Calculated properties

amorphous indium gallium oxide with an atomic In:Ga ratio of 2:1, O atom (neighbours Ga at 2.03 Å (which has 6 O), Ga at 2.03 Å (5 O), In at 2.21 Å (6 O), In at 2.21 Å (6 O)), quenched, defect-free, sample ID 2, 1 eV broadening applied, energy calibrant: measured ZnO peak by r²SCAN with a full core hole (remark: not checked against measurements; a learned potential made the glass) => O K-edge σ$_{abs}$ at peak 1 of 3 1.14 Mb, cross section at the 2nd of 3 maxima in the O K-edge NEXAFS 0.95 Mb, oxygen K-edge X-ray absorption cross section at peak 3 of 3 0.77 Mb
amorphous InGaZnO$_{4}$ with a low mass density of 5.24 g cm⁻³, O atom (neighbours Ga at 1.85 Å (which has 4 O), Zn at 1.98 Å (4 O), In at 2.17 Å (6 O)), quenched, defect-free, sample ID 8, 1 eV broadening applied, energy calibrant: measured ZnO peak by r²SCAN with half a core hole (remark: not checked against measurements; a learned potential made the glass) => O K-edge σ$_{abs}$ at peak 1 of 2 1.33 Mb, cross section at the 2nd of 2 maxima in the O K-edge NEXAFS 1.08 Mb